r²SCAN run on KHf4Zr2N7 (space group R-3m, no. 166) finished: shear modulus = 114 GPa, Young's modulus = 287 GPa
r²SCAN run on MnPt4 (space group P2/m) finished: shear modulus = 79 GPa, Young's modulus = 212 GPa
r2SCAN+rVV10 run on In2SbTe (space group R3m, no. 160) finished: shear modulus = 17 GPa, Young's modulus = 43 GPa
r2SCAN+D4 run on ErCl2 (space group R3m) finished: shear modulus = 15 GPa, Young's modulus = 37 GPa
r²SCAN run on LaY2AuO6 (space group P-1) finished: shear modulus = 60 GPa, Young's modulus = 156 GPa
r2SCAN+rVV10 run on Ta10Te5Se13 (space group Cmc21) finished: shear modulus = 44 GPa, Young's modulus = 107 GPa
r2SCAN+rVV10 run on RaNbO3 (space group P63/mmc, no. 194) finished: shear modulus = 68 GPa, Young's modulus = 175 GPa
r²SCAN run on Zn3CoSe4 (space group P-4m2, no. 115) finished: shear modulus = 29 GPa, Young's modulus = 77 GPa